DFT results

KBiF4 (P21/m) was studied in r²SCAN, where its net magnetization equals 0.00 μ_B/atom.
trigonal V₂WO₆ (P3̄1m, trigonal) was studied in r²SCAN, where its net magnetization equals 0.44 μ_B/atom.
cubic Cs₂CdMnF₆ (Fm3̄m, cubic) was studied in r²SCAN, where its net magnetization equals 0.00 μ_B/atom.
Within r2SCAN+rVV10, tetragonal KCoO₂ (I4̄2d, tetragonal) is found to have a net magnetization of 0.00 μ_B/atom.
orthorhombic Yb₂Al₃Si₃ (Amm2, orthorhombic) was studied in r²SCAN, where its net magnetization equals 0.00 μ_B/atom.
Within r2SCAN+rVV10, rhombohedral BiAlO₃ is found to have a net magnetization of 0.00 μ_B/atom.
cubic SrF₂ was studied in r2SCAN0, where its net magnetization equals 0.00 μ_B/atom.
hexagonal La₂Co₂I (P6₃/mmc, hexagonal) was studied in GGA-PBE, where its net magnetization equals 0.00 μ_B/atom.
tetragonal GdCoSi₃ (I4mm, tetragonal) was studied in r²SCAN, where its net magnetization equals 0.00 μ_B/atom.
Within r2SCAN+rVV10, orthorhombic MgSO₄ (Cmcm, orthorhombic) is found to have a net magnetization of 0.00 μ_B/atom.
Tl2SrTe4 (Cccm) was studied in r²SCAN, where its net magnetization equals 0.00 μ_B/atom.
Within r²SCAN, cubic Mn₂SnN₄ (Fd3̄m, cubic) is found to have a net magnetization of 0.00 μ_B/atom.
Within r²SCAN, trigonal HfAuAl (P3m1, trigonal) is found to have a net magnetization of 0.00 μ_B/atom.
Within r²SCAN, tetragonal ZrOsInGa₄ (P4/mmm, tetragonal) is found to have a net magnetization of 0.00 μ_B/atom.
orthorhombic Ba₂Ni₃N₂ (Cmce, orthorhombic) was studied in r²SCAN, where its net magnetization equals 0.17 μ_B/atom.
tetragonal Zn₂TeCl₂ (I4̄m2, tetragonal) was studied in r2SCAN+D4, where its net magnetization equals 0.00 μ_B/atom.
Within GGA-PBE, hexagonal Ti₂BBi₂ (P6₃/mmc, hexagonal) is found to have a net magnetization of 0.00 μ_B/atom.
Within GGA-PBE, cubic Li₃U₃P₄ (I4̄3d, cubic) is found to have a net magnetization of 0.87 μ_B/atom.
Within r²SCAN, trigonal K₅Ni₂Sn₇As₆ (P3m1, trigonal) is found to have a net magnetization of 0.00 μ_B/atom.
monoclinic LiMo₂BO₈ (P2, monoclinic) was studied in r²SCAN, where its net magnetization equals 0.00 μ_B/atom.
Within r²SCAN, orthorhombic ScCrB₃ (Cmcm, orthorhombic) is found to have a net magnetization of 0.00 μ_B/atom.
NiIrF7 (Imma) was studied in r2SCAN+U, where its net magnetization equals 0.00 μ_B/atom.
orthorhombic (SO₂)(Cl₂)₂ (Fdd2, orthorhombic) was studied in r2SCAN+D4, where its net magnetization equals 0.00 μ_B/atom.
Na2LiPb (P63/mmc) was studied in r²SCAN, where its net magnetization equals 0.00 μ_B/atom.